DFT results

compound  system  theory  remark  result
W(110) (clean surface)  reaction Hf(NMe2)4 → C8H23HfN4* + H* (by C-H scission; Hf(NMe2)4 = tetrakis(dimethylamido)hafnium) at a full inhibitor layer of trimethylamine (bound by NMe3 → C3H8N* + ½ H2; 3.4 per nm²), 1.48 nm² of surface per supercell  optB88-vdW//r²SCAN+rVV10  not checked against measurements; an unconfirmed saddle; the inhibitors move aside, over an unknown barrier  TS energy relative to separated reactants 0.26 eV; barrier height measured from the adsorbed state 1.12 eV; E$_{TS}$(inhibited) − E$_{TS}$(uninhibited), each at its best site 3.19 eV
amorphous Al$_2$O$_3$ with 7.2 OH/nm²  reaction [C11H19O2]* + Mo(CO)6 → [C11H19O2]Mo(CO)5* + CO at a full inhibitor layer of 2,2,6,6-tetramethyl-3,5-heptanedione (enol) (bound by Hthd + OH* → C11H19O2* + H2O; 1.8 per nm²), less one molecule per cell,, 1.11 nm² of surface per supercell  HSE06-D3(BJ)//r²SCAN+rVV10  not checked against measurements; one patch of a glass that a learned potential made; the slab has a lower form  TS energy relative to separated reactants 1.08 eV; barrier height measured from the adsorbed state 1.86 eV; ΔE$_{rxn}$ (separated reactants → adsorbed products) 0.52 eV; reaction energy from the separated reactants to the separated products 0.73 eV
Cu(111) (clean surface)  reaction Ru(tmm)(CO)3 → Ru(tmm)(CO)2* + CO* (Ru(tmm)(CO)3 = tricarbonyl(trimethylenemethane)ruthenium) at a full inhibitor layer of 2,2,6,6-tetramethyl-3,5-heptanedione (enol) (bound by Hthd → C11H19O2* + ½ H2; 1.3 per nm²), 1.48 nm² of surface per supercell  rev-vdW-DF2//r²SCAN+rVV10  not checked against measurements; the inhibitors move aside, over an unknown barrier; the top may be a constrained point on the way into the layer  TS energy relative to separated reactants 0.41 eV; E$_{TS}$(inhibited) − E$_{TS}$(uninhibited), each at its best site 0.47 eV
Ru(0001) (clean surface)  reaction Ru(C6H6)(chd) → Ru(chd)* + C6H6* (Ru(C6H6)(chd) = (benzene)(1,3-cyclohexadiene)ruthenium) at a full inhibitor layer of acetic acid (bound by AcOH → C2H3O2* + ½ H2; 7.6 per nm²), less one molecule per cell,, 1.57 nm² of surface per supercell  r²SCAN+rVV10  not checked against measurements; a structure isn't fully relaxed; a surface atom is drawn up, over an unknown barrier; from a constrained structure, not a true saddle; its electronic state is in doubt  TS energy relative to separated reactants 6.50 eV; barrier height measured from the adsorbed state 7.04 eV; E$_{TS}$(inhibited) − E$_{TS}$(uninhibited), each at its best site 9.60 eV
amorphous Si$_3$N$_4$ with surface densities of 4.3 NH$_2$ and 4.3 NH per nm²  reaction N-H* + Hf(NMe2)4 → N-Hf(NMe2)3* + HNMe2 (Hf(NMe2)4 = tetrakis(dimethylamido)hafnium) at a full inhibitor layer of dichlorodimethylsilane (bound by SiMe2Cl2 + H* → SiC2H6Cl* + HCl; 2.6 per nm²), 1.16 nm² of surface per supercell  r²SCAN+rVV10  not checked against measurements; its edge-sharing tetrahedra may be unusually reactive; one patch of a glass that a learned potential made; the slab has a lower form  TS energy relative to separated reactants 1.01 eV; barrier height measured from the adsorbed state 1.78 eV; E$_{TS}$(inhibited) − E$_{TS}$(uninhibited), each at its best site 1.92 eV; ΔE$_{rxn}$ (separated reactants → adsorbed products) 0.86 eV; reaction energy from the separated reactants to the separated products 0.33 eV
amorphous SiO2 with 4.1 OH per nm²  reaction O-H* + HfCp(NMe2)3 → O-Hf(C5H5)(NMe2)2* + HNMe2 (HfCp(NMe2)3 = (cyclopentadienyl)tris(dimethylamido)hafnium), 1.45 nm² cell  HSE06-D3(BJ)//r²SCAN+rVV10  r2SCAN+rVV10 missed its lab check on barriers; one patch of a glass that a learned potential made; the slab has a lower form  TS energy relative to separated reactants -1.66 eV; largest E$_a$ from a path minimum 0.22 eV
hydrogenated amorphous SiC with 42 atomic percent hydrogen (simulated as Si$_{40}$C$_{44}$H$_{60}$)  reaction Si-C + H2O → Si-OH + H-C of one molecule with one Si-C bond, 3-bond average, typical sites  rev-vdW-DF2 on r²SCAN+rVV10 geometries  barely checked against measurements; the glass is a bond-switching model; probably about 0.2 eV too low, to judge by coupled cluster on molecules  relative TS energy ΔE$_{TS}$ (w.r.t. the gas-phase reactant and guest-free glass) 2.53 eV; reaction barrier measured from the molecule's most stable state beside the bond 2.76 eV
Cu2O(100) with 5.6 bridging OH per nm² (a model of copper's native oxide)  reaction Ru(EtCp)2 → C14H17Ru* + H* (by C-H scission, and then H2O leaves to the gas; Ru(EtCp)2 = bis(ethylcyclopentadienyl)ruthenium) at a full inhibitor layer of (dimethylamino)trimethylsilane (bound by SiMe3(NMe2) + H* → SiC3H9* + C2H7N; 2.8 per nm²), 1.43 nm² cell  rev-vdW-DF2//r²SCAN+rVV10  not checked against measurements; a higher saddle may lie on the way; a surface atom is drawn up, over an unknown barrier; an unconfirmed saddle  TS energy relative to separated reactants 2.36 eV; barrier height measured from the adsorbed state 2.99 eV; E$_{TS}$(inhibited) − E$_{TS}$(uninhibited), each at its best site 1.66 eV
amorphous HfO2 with 6.7 OH per nm²  reaction [C6H13S]* + HfCl4 → Cl* + [C6H13S]HfCl3 at a full inhibitor layer of hexanethiol (bound by HexSH + OH* → C6H13S* + H2O; 4.2 per nm²), 1.19 nm² cell  optB88-vdW//r²SCAN+rVV10  not checked against measurements; from a constrained structure, not a true saddle; one patch of a glass that a learned potential made; the top may be a constrained point on the way into the layer  TS energy relative to separated reactants -0.03 eV
OSG (SiCOH) with two methyl groups per three Si atoms (modeled as Si$_{27}$C$_{18}$O$_{45}$H$_{54}$)  reaction Si-CH3 + HCl → Si-Cl + CH4 of one molecule with one Si-CH3 bond, single typical site: bond length 1.85 Å, Si under attack with 3 O and 1 C neighbors, departing C with 3 H and 1 Si neighbors and angles to the bond of 108°, 112° and 113°  r²SCAN on r²SCAN+rVV10 geometries  barely checked against measurements; the glass is a bond-switching model; probably about 0.2 eV too low, to judge by coupled cluster on molecules  relative TS energy ΔE$_{TS}$ (w.r.t. the gas-phase reactant and guest-free glass) 1.86 eV; reaction barrier measured from the molecule's most stable state beside the bond 2.03 eV
bare TiN(100)  reaction [C4H7O]* + Mo(cht)(CO)3 → [C4H7O]Mo(cht)(CO)2* + CO (Mo(cht)(CO)3 = tricarbonyl(cycloheptatriene)molybdenum) at a full inhibitor layer of butanal (bound by butanal → C4H7O* + ½ H2; 5.6 per nm²), less one molecule per cell,, 1.78 nm² cell  r²SCAN+rVV10  not checked against measurements; a spectator ligand has slipped on or left its metal; from a constrained structure, not a true saddle  TS energy relative to separated reactants 1.08 eV; barrier height measured from the adsorbed state 1.75 eV
Pt(111) (clean surface)  reaction Mo(C6H6)2 → C12H11Mo* + H* (by C-H scission), 1.07 nm² of surface per supercell  r²SCAN+rVV10  this method missed its lab check on barriers; crowded by its periodic images; its electronic state is in doubt  TS energy relative to separated reactants -2.31 eV